Q: What does r2SCAN+rVV10 give for tetragonal Ta2S in No. 129?
A: The interband imaginary permittivity ε″ at 3 eV is 13 and the interband imaginary permittivity ε″ at 5 eV is 9.8.

Q: What does r²SCAN give for orthorhombic PdLa5Ge2 in No. 55?
A: The interband imaginary permittivity ε″ at 0.5 eV is 64, the interband imaginary permittivity ε″ at 0.75 eV is 43, the interband imaginary permittivity ε″ at 1 eV is 30, the interband imaginary permittivity ε″ at 1.25 eV is 27, the interband imaginary permittivity ε″ at 1.5 eV is 25 and the interband imaginary permittivity ε″ at 2 eV is 17.